According to r²SCAN on PBEsol geometries, a random distribution of interstitial fluorine in tantalum (Ta) in Im-3m (3.0 defects per 100 lattice sites) has an approx. Ta share of PDOS(EF) of 100 % and an approx. F share of PDOS(EF) of 0.0 %.

According to HSE06, vanadium (V, which isn't a vacancy) on Cu's site in Cu2O in Pn-3m (remark: spin-orbit coupling matters here, and is left out; less sure for a partly filled d or f shell; this method missed its lab check) has a transition level ε(+1/0) measured from the VBM of 1.09 eV and a transition level ε(+1/0) measured down from the CBM of 0.95 eV.

At the HSE06 on r²SCAN geometries level, an O atom (bonded to 4 In; 2.79 Å from the defect) at an O vacancy (charge 0; the missing O was bonded to 4 In; nearest metals In at 1.6 Å, In at 1.9 Å, In at 2.0 Å, In at 2.7 Å and In at 3.6 Å) in a-In–Ga–Zn–O with cation ratio In:Ga:Zn = 4:1:1 (remark: such values missed their lab check; a learned potential made the glass) shows an electric quadrupole coupling constant C_Q of the O-17 nucleus of -2.93 MHz.

According to HSE06-D3(BJ)//r²SCAN+rVV10, the reaction B-O-H* + InMe3 → B-O-InMe2* + CH4 (next cycle's ligand exchange; following O-H* + BCl3 → O-BCl2* + HCl and then O-BCl2* + H2O → O-BCl(OH)* + HCl and then O-BCl(OH)* + H2O → O-B(OH)2* + HCl; the grafted B is bonded to one O of the surface) on α-cristobalite SiO2(101) with 4.9 single silanols per nm² (1.63 nm² cell) (remark: other bonds change too) has a calculated E_gap (thin slab, incl. surface states, after reaction, any gas product removed) of 6.04 eV, an energy of the slab's highest occupied state with respect to vacuum after reaction and desorption of any gaseous byproduct of -7.32 eV and an E_LUMO of the reacted slab vs. vacuum (any gas-phase product removed) of -1.29 eV.

According to transition-state theory on rev-vdW-DF2//r²SCAN+rVV10, the reaction O-InMe2* + H2O → O-InMe(OH)* + CH4 (co-reactant's ligand exchange; following O-H* + InMe3 → O-InMe2* + CH4; the grafted In is bonded to one O and one OH of the surface) on hydroxylated α-Al2O3(0001), with 15.3 bridging OH per nm² (1.37 nm² cell) (remark: r2SCAN+rVV10 missed its lab check on barriers) has a lg(k/s⁻¹) for passage over the barrier from the adsorbed state at 300 °C of 5.5 and a lg(k/s⁻¹) for passage over the barrier from the adsorbed state at 400 °C of 6.7.

According to rev-vdW-DF2//r²SCAN+rVV10, SiH3(NMe2) adsorbed on amorphous Si3N4 with 4.3 F and 4.3 NH per nm² (intact molecule, surface coverage 0.86 nm^-2) (remark: not checked against measurements; one small patch, and a learned potential made the glass; the surface is metastable, as it has a lower form) has an adsorption energy (negative if bound) of -0.64 eV.

At the r²SCAN+rVV10 with PBEsol's Born charges and ε∞ level, GdScO3 perovskite ((111)-oriented film under 0% biaxial strain, space group P21/c, pseudocubic axes with a ≤ b ≤ c, single domain, 0 K, constant strain) (remark: not checked against measurements; functionals give different space groups) shows a static relative permittivity εr (lowest principal value) of 22.8, a middle eigenvalue of the static dielectric tensor of 29.1 and a largest principal zero-frequency dielectric constant of 31.5.

At the HISS level, a carbon-on-oxygen substitution neighboring a tin-on-hafnium substitution in monoclinic hafnium oxide in P21/c (O site with 3 Hf ligands, mean bond length 2.08 Å, net spin moment 2 μB when the charge is 0 and 1 μB when it is -1, metastable geometry at charge -1) (remark: one charge is never the lowest (negative U); the spin is unsure; such values missed their lab check) shows an Eem for electron capture at q = 0 (vertical, if radiative) of 1.59 eV and a vertical photoionization energy for electron emission from charge state -1 of 3.84 eV.

According to r²SCAN+rVV10 on rescaled r²SCAN geometries, interstitial nitrogen diffusion in dimolybdenum carbide (Mo2C) in Pbcn (resting state: N_C + kicked-out C) (remark: not checked against measurements; the lowest interstitial has a host atom off its site, which may take a high barrier to reach; in the undisturbed crystal it would dissolve less, bind to vacancies more strongly and perhaps move faster; reaching this path from the most stable site may cost more) has a diffusion barrier along [001] without ZPE correction of 1.57 eV and an activation energy for migration parallel to [001] including r2SCAN zero-point energy of 1.56 eV.

At the optB88-vdW//rev-vdW-DF2 level, the reaction cyclo[CH(SiH3)CHCHCHCH]* → (Cp)* + SiH3* on Si-terminated ZrSi2(021) (axes c < a < b) (remark: not checked against measurements) shows a reaction energy for separately adsorbed reactants and products of -0.73 eV.

At the LAK on r²SCAN geometries level, F-43m GaAs containing 3.4×10²⁰ cm⁻³ of Hg_Ga defects (1.56% of Ga sites) (neutral dopants arranged periodically, fixed undoped r2SCAN cell, without spin-orbit interaction) (remark: the same calculation in HSE06 missed its lab check) shows a calculated shift in bandgap energy from the undoped to the doped crystal (host-like band edges) of -0.104 eV.

According to harmonic transition-state theory on rev-vdW-DF2, the reaction AlH(CH3)2* → Al(CH3)2* + H* on Al/Ni-terminated NiAl(110) precovered with 7.5 CH3 per nm² (0.94 nm² cell) (remark: this method missed its lab check on clean surfaces' barriers; the layer has a lower arrangement that the search missed; counts from the reactant's rearranged layer; the top may be too high, as its layer is in a higher form than the reactant's) has a base-10 logarithm of the reaction probability per incident gas molecule at 300 °C, if not blocked by the layer of -0.2.

According to HISS, an O vacancy holding one H in amorphous In-Sn oxide (In:Sn = 5:1) (remark: a learned potential made the glass; not checked against measurements; in r2SCAN it would probably ionise first at some sites) has a standard deviation across sites of the minimum activation energy for a single hop of H from a metal to a hydroxyl, in the +1 charge state of 0.51 eV.

At the optB88-vdW//rev-vdW-DF2 level, the step MoBr2* + H* → MoBr* + HBr* on tetragonal MoSi2(110) terminated by Mo/Si (remark: the same calculation in rev-vdW-DF2 missed its lab check; no saddle, and the path may rise further) shows a barrier along the proposed path, relative to the separately adsorbed reactants of 2.01 eV.

According to PBE0-D3(BJ)//ωB97X-D3(BJ), the protonolysis reaction SiF(OCH3)3(g) + CH3OH(g) → Si(OCH3)4(g) + HF(g) (remark: the same calculation in ωB97M-V missed its lab check on activation energies) has a 298 K activation enthalpy for the singlet channel measured from the separated-reactant asymptote of 86.8 kJ/mol.

According to PBEsol ΔSCF on r²SCAN geometries, an O atom (bonded to 2 Hf at 2.08 to 2.10 Å and 2 Mo at 2.15 to 2.23 Å; 2.9 Å from the defect's centre; 1.8 Å into the monoclinic HfO2(010) from the electrode's outer plane) at N on O's site (1.4 Å outside the electrode's outer plane) in a stack of m-HfO2(010) between Mo(110) electrodes (remark: atoms' shifts narrowly missed their lab check; one small model of the interface; the shift's zero is unsure by a few tenths of an eV) has an O 1s binding energy shift referenced to the average in defect-free monoclinic HfO2(010) at 3–5.5 Å from the metal of -0.14 eV, an initial-state binding-energy shift ΔE_init of O 1s w.r.t. the site average in pristine m-HfO2(010) at a distance of 3 to 5.5 Å from the metal of 0.48 eV and a screening part of the O 1s XPS chemical shift, measured from the mean line position 3–5.5 Å away from the metal in (010)-oriented monoclinic HfO2 with the defect absent of -0.62 eV.

At the r²SCAN level, a Zn atom (bonded to 4 O; 3.65 Å from the defect) at an O vacancy (charge +2; the missing O was bonded to 3 In and 1 Ga; nearest metals In at 2.0 Å, In at 2.2 Å, Ga at 2.4 Å, In at 2.8 Å and Zn at 3.6 Å) in reduced-density amorphous InGaZnO4 (ρ = 4.75 g cm⁻³) (remark: not checked against measurements; a learned potential made the glass; includes a lasting rearrangement of the glass; without the cell's charged background, about 0.2 eV higher per unit of positive charge; with the core hole its sign may differ) shows an initial-state Zn 1s core-level shift (CLS) from the mean Zn binding energy in the defect-free film of 0.29 eV and an initial-state Zn 1s core-level binding energy shift relative to the same atom in the defect-free structure of -0.01 eV.

At the HSE06 on r²SCAN geometries level, an O atom (bonded to 2 In and 1 Zn; 3.63 Å from the defect) at an O vacancy holding one H (charge +1; as H on metal; the missing O was bonded to 3 In; nearest metals In at 2.0 Å, In at 2.3 Å, In at 2.3 Å, Zn at 3.0 Å and In at 3.4 Å) in amorphous indium zinc oxide with an atomic In:Zn ratio of 5:1 (remark: such values missed their lab check; a learned potential made the glass) shows an electric quadrupole coupling constant C_Q of the O-17 nucleus of 3.55 MHz.

According to ωB97X-D3(BJ), the TS of the oxidative addition RhCl(CO)(g) + HBr(g) → RhHBrCl(CO)(g) (along the triplet reaction path) has a length of the Br-H bond being cleaved of 1.87 Å, a MBO of the breaking Br–H bond of 0.31, a Rh-Br distance (forming bond) of 2.45 Å, a Mayer bond index for the forming Rh-Br bond of 0.80, a Rh-H distance (forming bond) of 1.57 Å and a Mayer bond index for the forming Rh-H bond of 0.64.

At the HSE06 level, O on As's site in Al4Sb3As in P-43m (an ordered alloy, with the pure elements as reservoirs) (remark: not checked against measurements) shows an energy of defect formation with the Fermi level at the gap centre of -0.76 eV, a stable charge state q at midgap EF of 1 e, a formation energy in the +1 charge state with the Fermi level at the valence band maximum of -1.47 eV and a formation energy in the -1 charge state with the Fermi level at the valence band maximum of 0.11 eV.

At the r²SCAN with half a core hole level, an O atom (neighbours Zn at 1.92 Å (which has 4 O), Zn at 1.95 Å (3 O), Zn at 1.98 Å (4 O), Zn at 2.05 Å (4 O); 2.71 Å from the defect) at an O vacancy (charge 0; the missing O was bonded to 1 In and 3 Zn; nearest metals Zn at 1.5 Å, Zn at 1.5 Å, In at 2.1 Å, Zn at 2.5 Å and Zn at 3.0 Å) in amorphous indium zinc oxide with an atomic In:Zn ratio of 1:3 (broadening of 1 eV, energy axis shifted so the ZnO peak matches experiment) (remark: not checked against measurements; a learned potential made the glass; it may ionize in a larger cell) shows an O K-edge absorption cross section at the 1st of 2 peaks of 1.14 Mb and a σ_abs at O K-edge peak 2 of 2 of 0.45 Mb.

At the r²SCAN on HSE06 geometries level, a magnesium-on-silicon substitution neighboring a magnesium-on-silicon substitution in 4H-silicon carbide in P63mc (4H polytype, charge +1, spin 5/2, on the hexagonal site of Si and the quasi-cubic site of Si, about Cs symmetry, nucleus: C with 3 Si at 1.85 Å and 1 Mg at 2.11 Å, 3.24 Å from the atom with the most spin) shows a net unpaired spin inside the atomic Voronoi polyhedron of 0.370 electrons.

At the r²SCAN level, an O atom (bonded to 2 In and 2 Zn at 1.97 to 2.25 Å) (the lower in coupling of 2 such) in amorphous indium zinc oxide with an atomic In:Zn ratio of 1:2 (non-defective cell, melt-quench realization 4) (remark: such values missed their lab check; a learned potential made the glass) shows an electric quadrupole coupling constant C_Q of the O-17 nucleus of -3.27 MHz and an EFG tensor asymmetry of 0.84.

According to DD-RSH-CAM, a tin-on-zinc substitution in ordered Mg0.5Zn0.5Se in P-4m2 (chemically ordered alloy) has a most positive thermodynamically stable charge state of 2 e and a minimum stable charge q_min of 0.00 e.